orthorhombic ordered Mg0.5Zn0.5S (Pna21, orthorhombic), S monovacancy (VS) by the study of a defect in DD-RSH-CAM (with r2SCAN's lattice and size correction) -> anion vacancy donor level below the conduction band minimum (DD-RSH-CAM) 2.20 eV, defect acceptor ionization energy EA − EV from DD-RSH-CAM 4.41 eV, depth of the deepest CTL from the closest band edge (DD-RSH-CAM functional) 2.20 eV